DFT results

Formula	Symmetry	System	Theory	on-site magnetic moment μ of the outermost Fe atoms [μ_B]
(0001) rhombohedral Fe3SnGe surface	R-3m, No. 166	a half-occupied layer of Sn termination above Fe3Ge	DFT-r2SCAN	2.74